Calculated properties

| Compound | System | Theory | Remark | Y segregation energy relative to the slab centre (negative if favourable) [eV per Y] |
|---|---|---|---|---|
| freestanding (-111)-oriented monoclinic HfO2 (P21/c) thin film with a thickness of 6 cation layers | 2×1 cell, bare, doped with 2 Y for Hf and 1 O vacancy per 87 Å² cell, dopants in the outermost cation layer | LDA on r²SCAN+rVV10 geometries | the same calculation in r2SCAN+rVV10 missed its lab check | -1.263 |